Simulation summary

HISS gives substitutional Sb on the N site in wurtzite gallium nitride (net spin moment: 2 μB for charge +2, 1 μB for charge +1) (remark: the spin is unsure; such values missed their lab check) a vertical emission energy for radiative electron capture at charge state +2 of 2.70 eV, a vertical optical transition energy for electron ionization at q = +1 of 3.81 eV, a vertical emission energy for radiative hole capture at charge state +1 of 0.25 eV and a vertical optical transition energy for hole ionization at q = +2 of 1.35 eV.
HISS predicts that N in an interstitial position in zincite (zinc oxide) (net spin moment: 0 μB for charge +3, 1 μB for charge +2) (remark: the same atoms are lower as another defect; one charge is never the lowest (negative U); such values missed their lab check) has a vertical emission energy for radiative electron capture at charge state +3 of 0.72 eV and a vertical optical transition energy for hole ionization at q = +3 of 2.74 eV.
HSE predicts that a vacancy on the Ga sublattice in beta-gallium oxide (space group C2/m) (Ga site, CN = 4 (O), d_avg = 1.84 Å, M = 1 μB (q = -2), 0 μB (q = -3), metastable at q = -2) (remark: one charge is never the lowest (negative U); the host also self-traps holes; such energies were too low in their lab check) has a vertical emission energy for radiative hole capture at charge state -3 of 0.92 eV and a vertical optical transition energy for hole ionization at q = -2 of 3.28 eV.
HSE predicts that substitutional Ti on the Hf site in monoclinic hafnium oxide (space group P21/c) (net spin moment: 1 μB for charge -1, 2 μB for charge -2) (remark: the host also self-traps holes; such energies were too low in their lab check) has a vertical emission energy for radiative hole capture at charge state -2 of 4.40 eV.
HSE predicts that C in an interstitial position paired with O in an interstitial position in silicon-I (net spin moment: 1 μB for charge +1, 0 μB for charge 0) (remark: such energies were too low in their lab check) has a vertical emission energy for radiative electron capture at charge state +1 of 0.65 eV, a vertical optical transition energy for electron ionization at q = 0 of 0.86 eV, a vertical emission energy for radiative hole capture at charge state 0 of 0.28 eV and a vertical optical transition energy for hole ionization at q = +1 of 0.49 eV.
r²SCAN gives interstitial Ir in alpha-Al2O3 (space group R-3c) (net spin 1 μB at charge 0 and 0 μB at charge -1, in a metastable form at charge 0) (remark: one charge is never the lowest (negative U); such energies were too low in their lab check) a vertical emission energy for radiative electron capture at charge state 0 of 1.31 eV, a vertical optical transition energy for electron ionization at q = -1 of 4.53 eV, a vertical emission energy for radiative hole capture at charge state -1 of 2.62 eV and a vertical optical transition energy for hole ionization at q = 0 of 5.84 eV.
r²SCAN predicts that substitutional Pb on the Si site in α-quartz silica (net spin moment: 0 μB for charge 0, 1 μB for charge -1) (remark: such energies were too low in their lab check) has a vertical emission energy for radiative electron capture at charge state 0 of 1.63 eV, a vertical optical transition energy for electron ionization at q = -1 of 4.30 eV, a vertical emission energy for radiative hole capture at charge state -1 of 2.30 eV and a vertical optical transition energy for hole ionization at q = 0 of 4.97 eV.
r²SCAN predicts that substitutional Cu on the Hf site in HZO (space group Pc) (total magnetic moment 3 μB for q = +2 and 4 μB for q = +1, metastable configuration at q = +2) (remark: the same atoms are lower as another defect; may be a broken-symmetry spin state; one charge is never the lowest (negative U); the spin is unsure; one charge would lose its carrier to a band; such energies were too low in their lab check) has a vertical emission energy for radiative electron capture at charge state +2 of 4.16 eV.
HSE gives Mo on C's site in C (space group Fd-3m) (net spin 2 μB at charge 0 and 1 μB at charge -1) (remark: such energies were too low in their lab check) a vertical emission energy for radiative electron capture at charge state 0 of 1.23 eV, a vertical optical transition energy for electron ionization at q = -1 of 1.29 eV, a vertical emission energy for radiative hole capture at charge state -1 of 4.01 eV and a vertical optical transition energy for hole ionization at q = 0 of 4.06 eV.
HISS gives substitutional Re on the Zr site in monoclinic zirconia (space group P21/c) (net spin moment: 0 μB for charge +3, 1 μB for charge +2) (remark: such values missed their lab check) a vertical emission energy for radiative electron capture at charge state +3 of 3.46 eV and a vertical optical transition energy for electron ionization at q = +2 of 5.44 eV.
DD-r2SCAN predicts that substitutional B on the C site in 4H-silicon carbide (at a cubic (k) C lattice site, total spin moment 2 μB in the +1 charge state and 1 μB in the 0 charge state) (remark: such values missed their lab check) has a vertical emission energy for radiative electron capture at charge state +1 of 2.89 eV and a vertical optical transition energy for hole ionization at q = +1 of 0.61 eV.
HSE gives substitutional Hg on the Ga site in IGZO (space group P2/m) (ordered cation arrangement, net magnetization 0 μB (q = +1), 1 μB (q = 0)) (remark: such energies were too low in their lab check) a vertical emission energy for radiative electron capture at charge state +1 of 1.79 eV and a vertical optical transition energy for hole ionization at q = +1 of 1.23 eV.
DD-r2SCAN predicts that substitutional Y on the Si site in zinc-blende SiGe (space group F-43m) (chemically ordered alloy, total spin moment of 1 μ_B in the 0 charge state and 0 μ_B in the -1 charge state) (remark: such values missed their lab check) has a vertical emission energy for radiative electron capture at charge state 0 of 0.56 eV, a vertical optical transition energy for electron ionization at q = -1 of 0.88 eV, a vertical emission energy for radiative hole capture at charge state -1 of 0.22 eV and a vertical optical transition energy for hole ionization at q = 0 of 0.54 eV.
r²SCAN gives substitutional Re on the Ga site in zinc-blende gallium arsenide (net spin moment: 1 μB for charge +1, 0 μB for charge 0) (remark: such energies were too low in their lab check) a vertical emission energy for radiative electron capture at charge state +1 of 0.76 eV, a vertical optical transition energy for electron ionization at q = 0 of 0.88 eV, a vertical emission energy for radiative hole capture at charge state 0 of 0.08 eV and a vertical optical transition energy for hole ionization at q = +1 of 0.20 eV.
DD-r2SCAN predicts that substitutional Ge on the N site in beta-silicon nitride (space group P63/m) (on N bonded to 3 Si at 1.73 Å on average, magnetization 0 μB per cell at charge +1 and 1 μB per cell at charge 0) (remark: one charge is never the lowest (negative U); such values missed their lab check) has a vertical emission energy for radiative electron capture at charge state +1 of 1.51 eV, a vertical optical transition energy for electron ionization at q = 0 of 4.08 eV, a vertical emission energy for radiative hole capture at charge state 0 of 2.88 eV and a vertical optical transition energy for hole ionization at q = +1 of 5.44 eV.